With PBEsol, we obtain for the band of the symmetric Si-H stretch of SiH2 bonded to C and Ge (one mode per cell) at the reacting site after the step SiH3CH3(g) → SiH2CH3* + H* (at neighbouring atoms of two dimers in one row (bare Si and bare Ge)) on clean 2×1-reconstructed Si(001) surface (cell area 2.4 nm²) (remark: the product may have lower forms) an avg. bond length (stretching bonds) of 1.499 Å.